Computed values

Ti₂PSe₂, two-dimensional (2D) nanosheet, 2L, parallel, top-layer Se over bottom-layer Ti
functional: HSE06+D3(BJ)
calculated band gap: 0.0 eV

PNCl2 [Cmc21]
functional: r2SCAN+D3(BJ)
electron band mass: 1.70 m0

GeInBiSe [P3m1]
functional: HSE06+D3
mass density: 6.429 g/cc
average nearest-neighbor distance ⟨dNN⟩: 2.652 angstrom
lattice parameter a: 4.160 angstrom
c lattice constant: 8.193 angstrom
average distance d_avg from In to the 4 nearest atoms: 2.658 angstrom

intermetallic RhPtAg [P2/c], superlattice, 2/2 stacking
functional: MACE-MPA-0 (machine-learned potential)
heat of formation: 0.1 eV per atom

intermetallic Ta₂Pd₅Ir₅ [P2/c], superlattice, 2/2 stacking
functional: DFT-r2SCAN
heat of formation: -0.4 eV per atom

strontium calcium iridium oxide SrCaIr₂O₆ [C2/m], superlattice, 2/2 stacking
functional: DFT-PBEsol
density of electronic states g(E) within roughly 0.4 eV on either side of the Fermi level: 0.487 states/eV per atom
spin polarization P close to the Fermi level: -2.39 %
largest local spin magnetic moment μ_spin: 0.282 μ_B

SnGeO₄ [Cmmm]
functional: RPA@r2SCAN
heat of formation: -1.9 eV per atom

intermetallic PdCd₂Cu₂Au₂ [Pmm2], superlattice, 1/1 stacking
functional: PET-MAD-S 1.6 (machine-learned potential)
K0: 101 GPa